Calculated properties

| compound | symmetry | case | theory | surface energy [J/m²] |
|---|---|---|---|---|
| (221)-oriented Cu3Au-type Ni3Sn surface | - | no spin | r²SCAN | 1.8 |
| (010)-oriented NdTh2N3 surface | Fddd | - | r²SCAN | 1.1 |
| NaMgF3 | Pnma | (001) surface | r²SCAN+rVV10 | 0.9 |
| (201)-oriented BiPtS surface | P213 | - | r²SCAN | 0.5 |